Sr2ZnB2O6 (space group C2/m, #12) was studied in r²SCAN, where its me* equals 0.49 m_e.
Within r²SCAN, NpUAc2N6 (space group Fm-3m, #225) is found to have a me* of 1.60 m_e.
ordered Cs1.5Rb0.5AgSb (space group Pm, #6) was studied in r2SCAN+rVV10, where its me* equals 0.47 m_e.
MgCa2H6 (space group P-3m1, #164) was studied in r²SCAN, where its me* equals 0.51 m_e.
MnNiBi2O6 (space group R3, #146) was studied in r2SCAN+U, where its me* equals 0.70 m_e.
Within r²SCAN, SmSrLiS3 (space group C2/m, #12) is found to have a me* of 0.44 m_e.
Within r2SCAN+rVV10, C14H9ClN2O2S (space group P-1, #2) is found to have a me* of 13.00 m_e.
Within r²SCAN, SnTa2O6 (space group C2/c) is found to have a me* of 2.30 m_e.
NH4PbCl3 (space group R3, #146) was studied in r²SCAN, where its me* equals 0.57 m_e.
Sr5Sb3O (space group I4/mcm) was studied in r2SCAN+rVV10, where its me* equals 1.10 m_e.
Within r2SCAN+rVV10, C18H12MnN2O4 (space group P-1) is found to have a me* of 7.90 m_e.
K3SmB2O6 (space group Pnma, #62) was studied in r²SCAN, where its me* equals 0.57 m_e.